Computed values

ordered Sc0.125Al0.875N [Cm], substitutional calcium impurity at the scandium site (Ca_Sc), atomically ordered alloy
functional: HSE06
remark: a lower state may be missing; a charge may not be stable; the host's gap may be too narrow; not checked against measurements
charge-state transition level (+2/+1) referenced to the VBM: 0.43 eV
charge-state transition level (+2/+1) under the CBM: 4.92 eV
charge-state transition level (+1/0) referenced to the VBM: 0.53 eV
charge-state transition level (+1/0) under the CBM: 4.82 eV

indium gallium zinc oxide [P2/m], gallium-site vacancy next to a substitutional hafnium impurity at the indium site (V_Ga–Hf_In), ordered-cation cell, In site, coordination number 6 (O), d_avg = 2.19 Å, M = 2 μB (q = 0), M = 1 μB (q = -1)
functional: HISS
remark: one charge is never the lowest (negative U); this method missed its lab check
charge-state transition level (0/-1) referenced to the VBM: 1.65 eV
charge-state transition level (0/-1) under the CBM: 2.39 eV

β-Si3N4 [P63/m], P on Si's site next to P on Si's site, net spin 1 μB at charge +1 and 0 μB at charge 0, in a metastable form at charge +1
functional: DD-r2SCAN
remark: it has rearranged away from the named sites; one charge is never the lowest (negative U)
charge-state transition level (+1/0) referenced to the VBM: 2.36 eV
charge-state transition level (+1/0) under the CBM: 4.60 eV

Co atom adsorbed on the surface of a freestanding 1T-HfS2 monolayer
functional: HSE06
remark: depends on the cell's size; the carrier is lower when delocalised; such values missed their lab check
charge-state transition level (0/-1) referenced to the VBM: 2.41 eV
charge-state transition level (0/-1) under the CBM: -0.23 eV
defect level ε(0/-1) with respect to the vacuum level: -4.64 eV